{"formula": "Co3Fe5", "sg": "Cmmm, no. 65", "xc": "r2SCAN", "heat of formation [eV per atom]": -0.2}
{"formula": "Zr3Sr5F22", "sg": "P2_12_12, no. 18", "xc": "r2SCAN", "heat of formation [eV per atom]": -4.2}
{"formula": "RbSbSeS", "sg": "P-1, no. 2", "xc": "r2SCAN+rVV10", "heat of formation [eV per atom]": -0.8}
{"formula": "TcBr3Cl", "sg": "Cc", "xc": "r2SCAN+rVV10", "heat of formation [eV per atom]": -0.7}
{"formula": "WSn2F8", "sg": "C2/m, no. 12", "xc": "r2SCAN+U+rVV10", "heat of formation [eV per atom]": -2.5}
{"formula": "Al2Cd3Si3O12 garnet", "xc": "r2SCAN", "heat of formation [eV per atom]": -2.6}
{"formula": "InRu2Nb2", "sg": "Cmcm, no. 63", "xc": "r2SCAN", "heat of formation [eV per atom]": -0.3}
{"formula": "CdMgBaF6", "sg": "Imma, no. 74", "xc": "r2SCAN", "heat of formation [eV per atom]": -3.5}